First-principles data

LiZnSn (space group F-43m)
functional: rev-vdW-DF2
atomic volume: 19.5 Å³/atom